Simulation summary

Compound	Space group	Case	Functional	Remark	Result
ZrVO4F	C2/m, monoclinic	-	DFT-HSE06	-	calculated VBM–CBM gap 4.24 eV
V2Mo2Ge3Si5	Amm2	Zr substituting for V (next to 3 Ge and 7 Si), 1 in 6	HSE12	-	density of electronic states g(E) within roughly 0.4 eV on either side of the Fermi level 0.237 states/eV per atom
ZrGa2Al3	C2/c, monoclinic	(001) slab, film thickness 7.8 Å	DFT-PBEsol	-	calculated VBM–CBM gap 0.00 eV
Ga3Al3P5As	P2, monoclinic	Ga_Al× (next to 4 P), 24-atom cell, μi = μi(pure element)	DFT-HSE06	doubtful: it includes the strain energy of another functional's geometry	formation energy E_f 0.44 eV
Ag4TeO5	I4/m, tetragonal	-	SevenNet-0 (machine-learned potential)	-	modulus of rigidity (Hill average) 22.83 GPa; polycrystalline Young's modulus (Hill) 61.06 GPa; c11 73.23 GPa; c12 40.13 GPa; c13 55.72 GPa; c33 164.2 GPa
Ag2ZnSnS3Te	P1, triclinic	P_S (site 2 of 2), sublattice concentration 1/15	mBEEF	doubtful: it includes the strain energy of another functional's geometry	ΔE_sub 1.47 eV
MnGe2	I4/mcm, tetragonal	Co_Mn, sublattice concentration 1/8	DFT-PBEsol	-	density of electronic states g(E) within roughly 0.4 eV on either side of the Fermi level 0.636 states/eV per atom; DOS spin polarization near EF -2.35 %; net spin magnetic moment per cell 10.36 μB; highest spin moment of any atom 1.788 μB
NbV3O10	Pm, monoclinic	-	rVV10	-	compression modulus 99 GPa